Simulation summary

Calculations on Ag3 Al1 La2 Sn4 (#115) with PET-OMAD-S (machine-learned potential) (remark: without LO-TO splitting) yield a highest phonon wavenumber at q = 0 (without LO–TO splitting) of 244 cm⁻¹. With MACE-MPA-0 (machine-learned potential), we obtain for As2 Ni1 Ru1 Ti2 (#122) a lowest zone-center optical phonon frequency (negative if imaginary) of 123.2 cm⁻¹. With r²SCAN+D3(BJ), we obtain for YLuCl2Br4 (C2) (-0.75% biaxial strain in the (001) plane) a mean atomic volume of 32.4 Å^3/atom. Calculations on VNi (Amm2) with r²SCAN+rVV10 yield a formation energy of -0.10 eV/atom. Calculations on Ni2 Ti3 Zn1 (#123) with PBEsol yield a theoretical electronic band gap of 0.00 eV. Calculations on CH4N2O (#113) (at a pressure of 3 GPa) with vdW-DF3-opt1 yield a me* of 0.77 mₑ. With HSE06+D3(BJ), we obtain for As3 O2 P1 Te4 (#8) a theoretical electronic band gap of 0.79 eV. Calculations on Co3 Ni1 Pt2 (#156) (same cell size and shape as Ru3Pt2Ni) with HSE06 yield a net magnetic moment μ of 1.33 Bohr magnetons per atom.